LAK on r2SCAN geometries predicts that an O atom (bonded to 2 Ga and 1 Zn; 3.20 Å from the defect) at an O vacancy holding one H (charge +1; as H on metal; the missing O was bonded to 1 In, 1 Ga and 2 Zn; nearest metals Ga at 1.9 Å, Zn at 2.0 Å, In at 2.3 Å, Zn at 2.6 Å and Ga at 3.5 Å) in a-InGaZnO4 at a low density of 5.53 g/cm³ (remark: such values missed their lab check; a learned potential made the glass) has an electric quadrupole coupling constant C_Q of the O-17 nucleus of 4.59 MHz.
GGA-PBEsol gives a periodic stack of TiO2 and HfO2 (001) layers sharing one rutile lattice (alternating 5 and 1 cation layers, zero stress, space group C2/m, ideal rutile axes with a ≤ b) (remark: the same calculation in r2SCAN+rVV10 missed its lab check; the rutile cell can't hold a distortion that may lower it; undoped rutile TiO2 comes out much too soft) a soft-mode frequency (E ∥ a) of 44 cm-1, a soft-mode frequency along the b axis of 44 cm-1, a soft-mode frequency ωs in the c direction of 36 cm-1, a proportion of the ionic dielectric response along a arising from the soft phonon of 0.41, a ratio of the soft-mode dielectric strength to the ionic permittivity along b of 0.41 and a soft-mode share of the c-axis lattice permittivity of 0.90.
one-shot HSE06 on r2SCAN+rVV10 orbitals and geometries predicts that a substrate-free HfO2 film 6 cation layers thick, cut parallel to the (100) plane of the antipolar Pbca crystal (planes indexed in a 10.0 × 5.2 × 5.0 Å lattice, strained by +1.5% along both in-plane axes, bare surfaces) (remark: not checked against measurements; it may have no barrier to the lower form; only metastable; the k-mesh can miss a band edge) has an E_vac − E_CBM(bulk) averaged over both faces of 2.67 eV.
LAK gives ScRh3 in #221 (cell and coordinates from the r²SCAN meta-GGA) a ⟨vF⟩ of 5.66 ×10⁵ m/s.
r²SCAN predicts that an O atom (bonded to 2 Ga and 1 Zn; 2.77 Å from the defect) at an O vacancy holding two H (charge +2; as one H on metal and a hydroxyl; the missing O was bonded to 1 Ga and 2 Zn; nearest metals Ga at 1.8 Å, Zn at 1.9 Å, Zn at 2.9 Å, Ga at 3.3 Å and Zn at 3.4 Å) in amorphous In-Ga-Zn-O (In:Ga:Zn = 1:1:4) (remark: not checked against measurements; a learned potential made the glass; without the cell's charged background, about 0.2 eV higher per unit of positive charge; with the core hole its sign may differ) has an O 1s XPS binding energy shift (initial-state approximation) referenced to the mean of all O sites in the defect-free film of 0.21 eV and an initial-state O 1s core-level shift (CLS) from the same atom's binding energy in the pristine structure of 0.07 eV.
PBE0-D3(BJ) predicts that the gas-phase reaction CoBr2 + SiH4 → CoHBr + SiH3Br (remark: not checked against measurements; the saddle lies below the separated products; oxidative addition wasn't searched) has a one-step enthalpic barrier at 298 K, measured from the isolated reactants of 67.2 kJ/mol and a ΔS‡ (298 K, 1 bar), one step, relative to separated reactants of -116 J/(mol K).
a collision-limit estimate on r2SCAN-D4//PBE0-D3(BJ) gives the gas-phase reaction BMe2Et → BMe2 + Et (remark: not checked against measurements) a maximum possible log10 k∞ at 200 °C, k∞ in s⁻¹ of -22.0, a maximum possible log10 k∞ at 300 °C, k∞ in s⁻¹ of -14.7 and a maximum possible log10 k∞ at 400 °C, k∞ in s⁻¹ of -9.5.
PBE0-D3(BJ)//ωB97X-D3(BJ) gives the gas-phase dissociative electron attachment e⁻ + CoCl2(SMe2) → CoCl(SMe2) + Cl⁻ (remark: not checked against measurements) a 0 K thermochemical threshold energy of 0.18 eV.
PBE0-D3(BJ)//ωB97X-D3(BJ) gives the gas-phase dissociative electron attachment e⁻ + Hf(iPr)(OMe)3 → Hf(OMe)3 + iPr⁻ (remark: not checked against measurements) a 0 K thermochemical threshold energy of 3.22 eV.
r2SCAN+rVV10 gives the reaction Cl* + H* → HCl(g) (recombinative desorption) at the two atoms of one dimer (Ge-Cl and Ge-H) on otherwise clean Ge0.875Sn0.125(001)-(2×1) coherently strained to Ge (−1.9% strain) (surface cell area 2.56 nm²) (remark: one random arrangement of the alloy) a transition-state interatomic distance of the Cl–H bond made in the reaction of 1.44 angstrom, a transition-state interatomic distance of the Ge–H bond broken in the reaction of 2.03 angstrom, a transition-state interatomic distance of the Ge–Cl bond broken in the reaction of 2.60 angstrom and a lower bound on the imaginary frequency of the transition state of 170 cm-1.
LAK on r2SCAN geometries predicts that an O atom (bonded to 1 In and 2 Ga; 2.67 Å from the defect) at interstitial H (charge +1; as a hydroxyl; nearest metals Ga at 2.5 Å, Ga at 2.6 Å, In at 2.9 Å, In at 3.3 Å and Zn at 3.5 Å) in amorphous In-Ga-Zn-O (In:Ga:Zn = 1:3:2) (remark: such values missed their lab check; a learned potential made the glass) has an electric quadrupole coupling constant C_Q of the O-17 nucleus of 3.75 MHz.
harmonic transition-state theory on rev-vdW-DF2 gives scission of surface-bound Rh(PF3)2 into surface-bound Rh(PF3) and PF3 on Rh(111) (remark: this method missed its lab check on barriers; an earlier saddle may be higher) a log10(kf/s⁻¹) at 200 °C of 11.9, a log10(kf/s⁻¹) at 300 °C of 12.0, a log10(kf/s⁻¹) at 400 °C of 12.1 and a log10 of the reverse reaction rate per site in s⁻¹ at unit coverages and 300 °C of 11.4.
r²SCAN predicts that antipolar orthorhombic (Pbca) Hf0.5Zr0.5O2 with La on 6.25% of the cation sites, Ge on 3.12% of the cation sites and compensating vacancies on 1.56% of the O sites (stress-free, one quasi-random Zr15Hf14La2GeO63 cell) (remark: not checked against measurements) has a pseudocubic short-axis length of 5.055 angstrom, a median of the three pseudocubic lattice parameters of 5.116 angstrom and a max(apc, bpc, cpc) of 5.259 angstrom.
harmonic transition-state theory on RPBE//rev-vdW-DF2 predicts that the surface reaction Mo(NH2)F3(ads) + H(ads) → Mo(NH2)F2(ads) + HF(ads) on Mo/N-terminated β-Mo2N(001) has a 200 °C forward rate constant per site at unit coverages, log10(k/s⁻¹) of -5.2, a 300 °C forward rate constant per site at unit coverages, log10(k/s⁻¹) of -1.8, a 400 °C forward rate constant per site at unit coverages, log10(k/s⁻¹) of 0.5 and a log10 of the reverse reaction rate per site in s⁻¹ at unit coverages and 300 °C of 11.2.
r²SCAN gives the W2N (fcc metal with ordered N in half of its octahedral holes)(001) / fcc Rh(111) junction (layers listed bottom to top, 5:15 commensurate supercell, up to 1.5% strain, close-packed directions misaligned by 4° between successive crystals) (remark: an idealized interface) a net Bader charge per unit area on the bottom W2N layer of 3.6 e/nm² and a σ_Bader(Rh, top) of -3.6 e/nm².
r²SCAN gives an O vacancy holding one H in amorphous In-Ga-Sn-Zn oxide (In:Ga:Sn:Zn = 2:1:1:2) (charge +1, H coordinated by Zn at 1.79 Å and In at 1.93 Å, nearest-neighbour O of H at 2.50 Å) (remark: a learned potential made the glass; this method's wavenumbers just missed their lab check) a maximum harmonic vibrational wavenumber of H of 1324 cm-1 and a net charge on H by Bader partitioning of -0.50 e.
HSE06 on r2SCAN geometries gives an In atom (neighbours O at 2.04, 2.14 and 2.17 Å; nearest metal In at 3.27 Å; 1.9 Å from the defect) with the most spin in its sphere at an O vacancy (charge +1; the missing O was bonded to 4 In; nearest metals In at 1.9 Å, In at 2.2 Å, In at 2.2 Å, In at 2.7 Å and In at 4.0 Å) in In2O3 in the amorphous state (remark: a learned potential made the glass; it may ionize in a larger cell; this form is never the stable one in HSE06) a site-projected s spin magnetisation (PAW sphere) of 0.133 electrons, a p-orbital spin population in the atom's PAW sphere of 0.078 electrons and a d-orbital spin population in the atom's PAW sphere of 0.006 electrons.
LAK + Boltzmann transport with a constant mean free path predicts that SrZnSb2 in #62 (r2SCAN-optimized geometry with lattice parameters b < c < a) (remark: the same calculation in r2SCAN missed its lab check; without dispersion, so weakly bound layers or chains may lie too far apart; its Fermi surface is small, so slight doping could change this greatly) has a weak-field ordinary Hall coefficient at 295 K with the magnetic field along the a axis of 670 ×10⁻¹⁰ m³/C, an ordinary Hall coefficient R0 at 295 K in a weak field parallel to b (negative for electron-like carriers) of 108 ×10⁻¹⁰ m³/C, an ordinary part of the weak-field Hall coefficient at 295 K for H//c (RH < 0 if electron-like) of 87.1 ×10⁻¹⁰ m³/C and an ordinary RH at 295 K (low-field limit, directional average, negative if electron-like) of 288 ×10⁻¹⁰ m³/C.
dielectric-dependent range-separated hybrid r2SCAN gives complex of Hf_Mo and a nearby H adatom in unsupported monolayer 2H-MoS2 (remark: the same atoms are lower as another defect; such values missed their lab check) a (+/0) defect level above the top of the valence band of 0.26 eV, a (+/0) defect level below the bottom of the conduction band of 2.49 eV, a (+1/0) charge transition level relative to the vacuum level of -6.40 eV, a (0/−) defect level above the top of the valence band of 1.18 eV, a (0/−) defect level below the bottom of the conduction band of 1.57 eV and a (0/-1) charge transition level relative to the vacuum level of -5.48 eV.
r2SCAN+rVV10 on rescaled rev-vdW-DF2 geometries gives Al-terminated RuAl(100) with one Al atom in the surface plane replaced by Br (remark: the same calculation in rev-vdW-DF2 missed its lab check on pure metals; metastable, as the impurity lies over 1 eV lower away from the site) a formation energy of substitutional Br on the Al site relative to HBr(g) − 1/2 H2(g) and Al(s) of 2.05 eV and an impurity segregation energy, E(this site) − E(same site type 5.8 Å deep) of -2.71 eV.
rev-vdW-DF2 gives the sublimation Ga2(C6H12NO)2(Me)4(s) → Ga2(C6H12NO)2(Me)4(g) (C6H12NO has SMILES CC([O-])=NC(C)(C)C) (molecular crystal, space group P-1, hypothetical packing copied from the Al analogue) (remark: this method missed its lab check on differences between like compounds; a free molecule has an imaginary mode) a Δ_subE_ZPE of -5.3 kJ/mol.
r2SCAN+rVV10 predicts that a Pca2_1 ZrO2 (001) slab in vacuum (6 cation layers) (polar axis c, 1×2 cell, with 2 × (OH⁻ added on the positive face and H⁺ added on the negative face), doped with 2 N for O and 1 O vacancy per 53 Å² cell, dopants in the outermost cation layer at the polarization's positive face) (remark: not checked against measurements; includes a lasting rearrangement of the host; sensitive to the arrangement of H) has a ΔE_vac(doped) − ΔE_vac(undoped) with ΔE_vac taken as positive minus negative polar face of 0.61 eV.
r2SCAN+rVV10//rev-vdW-DF2 predicts that the reaction Nb(Cp)* + H* → Nb* + CpH* on Si-terminated NbSi2(10-12) (remark: the same calculation in rev-vdW-DF2 missed its lab check; the saddle has no imaginary mode on a rigid slab; the saddle is only one stage's, and another may be higher; the barrier may be too low, as DFT didn't follow the whole path; DFT didn't follow the whole path) has an activation energy relative to the separately adsorbed reactants of 4.08 eV.
LDA on r2SCAN geometries gives the APB on (112) in IrAl in #221 (displacement vector 1/2[11-1], after lateral displacement from the ideal structure) (remark: the same calculation in r2SCAN missed its lab check) a planar fault energy of 1053 mJ/m².
r²SCAN predicts that Ge on Si's site next to a vacancy of Si in MnP-type NiSi in Pnma (in the lowest form on its migration path) (remark: a rival form or path lies close; not checked against measurements) has a lowest principal elastic dipole moment (positive sign: defect expands the lattice) of -6.5 eV, an intermediate eigenvalue of the elastic dipole tensor (positive for lattice expansion) of -4.1 eV and a largest principal value of the elastic dipole tensor (positive for lattice expansion) of 2.5 eV.
ωB97M-V//ωB97X-D3(BJ) gives an intermediate in the gas-phase oxidative addition of H2 to CuI to give CuH2I (spin singlet, original and newly formed bonds coexisting) (remark: not checked against measurements) a relative enthalpy at 298 K (vs. separated reactants) of -53.8 kJ/mol.
harmonic transition-state theory on optB88-vdW//rev-vdW-DF2 predicts that the H-elimination step cyclo[C(CH2)CHCHCHCHCH]* → cyclo[C(CH)CHCHCHCHCH]* + H* on an Mo(110) slab (remark: the same calculation in rev-vdW-DF2 missed its lab check on barriers) has a log10(kf/s⁻¹) at 200 °C of 5.5, a log10(kf/s⁻¹) at 300 °C of 6.8, a log10(kf/s⁻¹) at 400 °C of 7.8 and a log10 of the reverse reaction rate per site in s⁻¹ at unit coverages and 300 °C of 5.3.
HSE06 on r2SCAN geometries gives a Ga atom (bonded to 4 O at 1.83 to 1.90 Å) in amorphous Ga2O3 (defect-free, quenched sample 2) (remark: such values missed their lab check; a learned potential made the glass) a ⁷¹Ga quadrupole coupling C_Q (eQV_zz/h) of -19.0 MHz.
r²SCAN predicts that an added lanthanum atom in amorphous silicon oxycarbide with 9% C and no H (mean over the most stable site of each cell) (remark: not checked against measurements; the glass is a bond-switching model) has a (+/0) defect level above the top of the valence band of 4.01 eV.
harmonic transition-state theory on optB88-vdW//rev-vdW-DF2 gives the elementary step SiCl(ads) + H(ads) → HCl(ads) + Si(ads) on Ir(111) (remark: the same calculation in rev-vdW-DF2 missed its lab check on barriers) a 200 °C forward rate constant per site at unit coverages, log10(k/s⁻¹) of -5.6, a 300 °C forward rate constant per site at unit coverages, log10(k/s⁻¹) of -2.3, a 400 °C forward rate constant per site at unit coverages, log10(k/s⁻¹) of 0.0 and a log10 of the reverse reaction rate per site in s⁻¹ at unit coverages and 300 °C of 11.1.
ωB97M-V//ωB97X-D3(BJ) gives dissociative ionization of gas-phase MoHF3 by electron impact to give MoF3⁺ + H + 2e⁻ (remark: not checked against measurements) a 0 K thermochemical threshold energy of 11.97 eV.
r2SCAN+rVV10 predicts that the etch step (*N)2SiF2 + HF(g) + NH3(g) → (*N)SiF3 + *NH + NH3(g) (HF breaking the Si-N back bond, with NH3 as the proton's relay; once the site has reacted with 1 HF) on amorphous Si3N4 with 4.3 F and 4.3 NH per nm² (at the Si that starts bonded to F at 1.58, F at 1.58, N at 1.72 and N at 1.74 Å, whose 1.72 Å bond breaks, 1.16 nm² cell) (remark: not checked against measurements; one patch of a glass that a learned potential made; one site of one small amorphous model; the surface is metastable, as it has a lower form) has a ΔE on going from isolated reactants to isolated products at the preferred site among those tested of -1.53 eV.